DFT results

formula & space group & case & theory & remark & result \\
\hline
TaN & Fm-3m & randomly distributed substitutional C on N sites, 5.8 per 100 lattice sites, or 12% of the N sites & LDA on PBEsol geometries & the perfect host distorts too & density of states at the Fermi level 0.32 states/(eV atom) \\
aqueous reaction Si(OH)$_{3}$-OB(OH)$_{3}$⁻ + H$_{3}$PO$_{4}$ (Si–O cleavage, cluster model of borosilicate glass) & - & 3 further explicit waters, etchant at 1 mol/L, associative path & ωB97M-V/SMD//B3LYP-D4 & this method missed its lab check & Gibbs energy of the product complex relative to the separated reactants (25 °C) -5.8 kJ/mol \\
elementary step CH$_{3}$C(C)C(CH)O* + * → CH$_{3}$C(C)CO* + CH* on Ru(0001) & - & - & RPBE//rev-vdW-DF2 & not checked against measurements & reaction energy (each species adsorbed separately) -0.40 eV \\
the gas-phase dissociative electron attachment e⁻ + TaF4(OiPr) → TaF4 + OiPr⁻ & - & - & PBE0-D3(BJ)//ωB97X-D3(BJ) & not checked against measurements & thermochemical threshold energy at 0 K 2.97 eV \\
amorphous InGaZnO4 & - & O atom (neighbours Ga at 1.82 Å (which has 4 O), Zn at 1.98 Å (5 O), In at 2.26 Å (6 O), Zn at 2.29 Å (4 O); 3.9 Å from the defect) at interstitial H (charge -1; as H on metal; nearest metals Ga at 1.6 Å, Zn at 1.8 Å, Zn at 2.9 Å, Ga at 3.1 Å and Zn at 3.5 Å) & r²SCAN & such values missed their lab check; a learned potential made the glass; usually not the lowest form at this charge; includes a lasting rearrangement of the glass; the sign means little, as η is near 1 & quadrupole coupling C_Q of ¹⁷O -3.35 MHz; field-gradient asymmetry η 0.91 \\
tetragonal (P42/nmc) Hf0.5Zr0.5O2 with Ce on 6.25% of the cation sites & - & clamped to the polar phase's (111) plane at 0% biaxial strain, in its own lowest orientation, one quasi-random Hf15Zr15Ce2O64 cell & r²SCAN+rVV10 & this method missed its lab check; functionals disagree widely & mean static permittivity (at fixed strain) 60.8; static permittivity normal to the film (at fixed strain, with its fourfold axis at about 55° to the film's normal) 66.0; lowest principal static permittivity (at fixed strain) 19.0; middle principal static permittivity (at fixed strain) 71.2; highest principal static permittivity (at fixed strain) 92.2 \\
TiO$_{2}$/SiO$_{2}$ superlattice (rutile phase, (110) stacking) & - & 1 and 3 cation planes in turn, stress-free, space group Pmm2, the ideal rutile cell's axes a ≤ b & r²SCAN+rVV10 & not checked against measurements; undoped rutile TiO2 comes out much too soft & mean polar displacement of Ti along a 0.000 Å; mean polar displacement of Ti along b 0.000 Å; mean polar displacement of Ti along c 0.065 Å; ionic polarization from formal charges 5.4 μC/cm² \\
bare, unpassivated (-111) surface of the monoclinic polymorph of HfO$_{2}$ & - & O atom (in CHO2; bonded to C, and to Hf of the surface; one of 2 alike) of reacted HCOOH (split into CHO2 (on Hf) and H (on O)), coverage 0.76 per nm² & r²SCAN on r²SCAN+rVV10 geometries & other products may be lower & Bader charge of O (ground state) -1.25 e; Bader charge of O (with the core hole, counting its charge) -0.72 e; adsorbate's gain of Bader electrons with the core hole (which overstates the charge transfer) 0.21 \\
atomic N adlayer on Si-terminated tetragonal WSi$_{2}$(112) & - & 1.24 nm² cell & r²SCAN+rVV10//rev-vdW-DF2 & not checked against measurements; the surface itself rearranges; may be far too high, as forms that rebuild the surface were set aside & mean formation energy per adsorbate (12.1 per nm², against N2(g)) -0.82 eV; mean formation energy per adsorbate (12.9 per nm², against N2(g)) -0.77 eV \\
clean Mo(110) surface & - & reaction nPrCOOH → C4H7O* + O* + H* (in which further bonds part too; nPrCOOH = butanoic acid), 1.12 nm² cell, gas at 10 Pa & transition-state theory on optB88-vdW//r²SCAN+rVV10 & r2SCAN+rVV10 missed its lab check on sticking probabilities & Arrhenius activation energy of the reaction from the adsorbed state (250 °C) 0.34 eV; log10 of the rate constant of the reaction from the adsorbed state in s⁻¹ (250 °C) 9.3; log10 of the reaction probability per collision (250 °C) 0.0 \\
H/Si(100), coverage 8.5 H nm⁻², adsorbed on the clean p(2×2) buckled-dimer reconstruction & - & 1.18 nm² cell & r²SCAN+rVV10 & a rebuilt layer, which a real surface needn't reach & mean Bader charge before the modification (surface Si bonded to 1 H of the added atoms) -0.01 e; mean Bader charge after the modification (surface Si bonded to 1 H of the added atoms) 0.68 e; mean length of the intact back bonds to Si before the modification (surface Si bonded to 1 H of the added atoms) 2.352 Å; mean length of the intact back bonds to Si after the modification (surface Si bonded to 1 H of the added atoms) 2.376 Å \\
amorphous In-Ga mixed oxide with a molar In-to-Ga ratio of 1:5 & - & O atom (bonded to 3 Ga; 3.98 Å from the defect) at interstitial H (charge -1; as a hydroxyl; nearest metals Ga at 2.4 Å, Ga at 2.7 Å, In at 2.7 Å, Ga at 2.9 Å and Ga at 3.6 Å) & LAK on r²SCAN geometries & such values missed their lab check; a learned potential made the glass; metals trap two of the electrons, and in HSE06 such forms are almost never as stable as charge +1; includes a lasting rearrangement of the glass & quadrupole coupling C_Q of ¹⁷O 4.47 MHz \\
clean Si$_{0.5}$Ge$_{0.5}$(100) p(2x2) slab with tilted dimers & - & one impact of a neutral 25 eV Ar atom, incident along the normal, aimed at a point 0.1 Å from the highest Si atom, on a line that passes 0.10 Å from Si 0.9 Å below the top and 1.97 Å from Ge 3.1 Å below the top, slab at 0 K, depths below the host's highest atom, negative above it & r²SCAN molecular dynamics & one trajectory, not a mean & depth of the projectile (at 1.2 fs) -3.02 Å; depth of the projectile (at 7.1 fs) -2.37 Å; depth of the projectile (at 13 fs) -1.72 Å; depth of the projectile (at 19.1 fs) -1.07 Å; depth of the projectile (at 26 fs) -0.45 Å; depth of the projectile (at 27.5 fs) -0.35 Å \\
clean copper (111) versus OH-terminated amorphous SiO$_{2}$ (4.1 OH/nm²) & - & initial uptake of Hf(NO3)4 after the inhibitor acetylacetone (enol) (100 Pa; a full layer wherever it stays), precursor at 10 Pa & transition-state theory on optB88-vdW//r²SCAN+rVV10 (no better than guessing on published processes) & r2SCAN+rVV10 missed its lab check on sticking probabilities; first steps on ideal surfaces, not a film's selectivity; one patch of a glass that a learned potential made; the limits are for a further step that takes 1 s or no time; the slab has a lower form; this approach missed its lab check on selectivity; uptake on Cu(111) may be too high & lower limit of log10 of the uptake rate on Cu(111) over that on SiO2 (150 °C) 0.0; upper limit of log10 of the uptake rate on Cu(111) over that on SiO2 (150 °C) 1.5 \\
amorphous Si3N4 with 4.3 NH2 and 4.3 NH per nm² & - & reaction W(CO)6 → WC6O6* (in which the surface's Si-N bond parts), 1.16 nm² cell & rev-vdW-DF2//r²SCAN+rVV10 & not checked against measurements; its edge-sharing tetrahedra may be unusually reactive; one patch of a glass that a learned potential made; the slab has a lower form & reaction energy (from the separated reactants to the adsorbed products) -0.93 eV \\
gaseous MoCl2(CO)⁺ & - & quartet, cation of: carbonyldichloromolybdenum & ωB97X-D3(BJ) & - & Mo-Cl distance (center to ligand) 2.190 Å; Mo-C distance 2.118 Å; C-Mo-Cl angle 100 degrees; Cl-Mo-Cl angle 122 degrees \\